crystal, method, remark, result
reaction Rh(cyclo[CH2CH2CHCHCH2CHCHCH])(Cp)* → Rh(Cp)* + cyclo[CH2CH2CHCHCH2CHCHCH]* on Rh(111), harmonic transition-state theory on RPBE//rev-vdW-DF2, "a bond is so stretched that an adsorbate may be little more than its pieces; close to its periodic image, so may depend on the cell's size; DFT didn't follow the whole path; the saddle is mainly another motion than the bond's breaking", log10 of the rate constant of the forward reaction in s⁻¹ at 200 °C -1.6; log10 of the rate constant of the forward reaction in s⁻¹ at 300 °C 0.8; log10 of the rate constant of the forward reaction in s⁻¹ at 400 °C 2.5
conversion of adsorbed CHCHCHCC and adsorbed oxygen into adsorbed CCHCHCC and adsorbed OH on Ru(101̄1), harmonic transition-state theory on RPBE//rev-vdW-DF2, -, "log10(kf/s⁻¹) at 200 °C, per site at unit coverages 0.9; log10(kf/s⁻¹) at 300 °C, per site at unit coverages 3.0; log10(kf/s⁻¹) at 400 °C, per site at unit coverages 4.5; log10 of the reverse rate coefficient in s⁻¹ per surface site at 300 °C, for unit coverages of the reacting species 4.1"